{"formula": "gas-phase loss of an Cl atom from BCl₃(thf), giving BCl₂(thf)", "case": "thf: tetrahydrofuran", "xc": "CCSD(T)//ωB97X-D3(BJ)", "remark": "not checked against measurements", "bond dissociation energy at 0 K [eV]": 5.00}
{"formula": "a shorted capacitor of tetragonal (P4mm) PbZr0.5Ti0.5O3 (001) between Pd(001) electrodes", "case": "17 cation planes thick, ending in (Zr,Ti)O2, ordered alloy, fcc Pd strained to fit the film, abrupt single-domain model", "xc": "HSE06 band edges on the r2SCAN+rVV10 line-up", "remark": "this method missed its lab check; sensitive to spin", "n-type SBH (polarization away from the interface) [eV]": 2.00, "electron Schottky barrier height with polarization pointing toward the interface [eV]": 0.82, "hole injection barrier at the electrode from which the polarization points away [eV]": 1.55, "depth of the valence-band maximum below the electrode Fermi level (P toward the interface) [eV]": 2.73}